Crystal & Space group & Case & Functional & Remark & Result \\
\hline
orthorhombic silicon diphosphide & Pnma, #62 & two-dimensional structure, layer count 2 & EV93 & - & hole effective mass m$_h$* harmonically averaged over directions 3.091 m₀ \\
wolframite-type ScTaO4 & P2/c & Mo substituting for Ta, 1 in 4 & DFT-r2SCAN & - & total spin magnetic moment of the cell 1 μB \\
hexagonal Hf$_4$GaGeC$_2$ & P$\bar{6}$m2, #187 & - & r²SCAN+rVV10 & - & density of states N(E) averaged over approximately E$_F$ ± 0.2 eV 0.321 states/eV per atom \\
orthorhombic V$_2$TaNbO$_8$ & Immm, #71 & - & DFT-HSE06 & doubtful & calculated bandgap energy 1.27 eV \\
Zr3TiVN5 & Imm2 & (010) surface, 4.4 Å film & DFT-r2SCAN & not the ground state & surface energy σ 1.53 J m-2 \\
tetragonal NbPdGa(110) surface & I4mm, #107 & 8.2 Å thick film & TM & doubtful: it includes the strain energy of another functional's geometry & surface energy σ 2.18 J m-2 \\
Fe8Pt6CoPd & P-1 & - & HSE12s & - & calculated bandgap energy 0.00 eV \\
hexagonal Al$_3$As$_2$Sb & P6$_3$mc, #186 & neutral V$_\text{Al}$ center (next to 4 As), 48-atom supercell & DFT-HSE06 & doubtful: the moment doesn't fit the electron count, so bands are partly filled on this k-mesh & calculated largest E$_g$ near the Fermi energy 0.650 eV; calculated E$_{gap}$ (HOMO-LUMO) 0.000 eV; total spin magnetic moment of the cell 2 μB; largest local magnetic moment (spin contribution) 0.249 μB \\
hexagonal Zr$_5$Sn$_3$ & P6$_3$/mcm, #193 & Sb$_\text{Sn}$ center, 1-in-12 replacement & DFT (LDA) & - & density of states N(E) averaged over approximately E$_F$ ± 0.4 eV 0.684 states/eV per atom \\
monoclinic SrPt$_2$As$_2$(010) surface & P2$_1$/c, #14 & 8.9 Å thick film & DFT-r2SCAN & - & average distance from each atom to its closest neighbor 2.613 Å; vertical distance between the film's topmost and bottommost nuclei 7.111 Å; shortest interatomic distance 2.449 Å \\
tetragonal Ta$_4$Ru$_5$Zn(110) surface & P4/mmm, #123 & 4.5 Å thick film & DFT-r2SCAN & - & average distance from each atom to its closest neighbor 2.515 Å; vertical distance between the film's topmost and bottommost nuclei 2.510 Å; shortest interatomic distance 2.450 Å \\
YPtAg2 & I4/mmm & - & DFT-HSE06 & doubtful: it includes the strain energy of another functional's geometry & E$_f$ -0.64 eV atom⁻¹ \\
Pt$_3$SeS$_5$ & - & Al$_\text{Pt}$ center (next to 6 S) in a sheet, 1-in-9 replacement & DFT-r2SCAN & doubtful & work function Φ 6.32 eV \\
monoclinic BaTiAs$_2$O$_8$ & C2/m, #12 & neutral Ti$_\text{As}$ center, 36-atom supercell & HLE16 & - & total spin magnetic moment of the cell 1.001 μB; largest local magnetic moment (spin contribution) 0.168 μB \\
rhombohedral NaAg$_2$SbBr$_6$ & R3, #146 & neutral Na$_\text{Ag}$ center (site 2 of 2), 30-atom supercell & DD-RSH-CAM & - & calculated largest E$_g$ near the Fermi energy 4.265 eV; calculated E$_{gap}$ (HOMO-LUMO) 4.265 eV \\
orthorhombic In$_4$P$_3$As & Pmm2, #25 & Sb$_\text{As}$ center, 1-in-4 replacement & DFT-PBEsol & - & ΔE$_{sub}$ 0.48 eV \\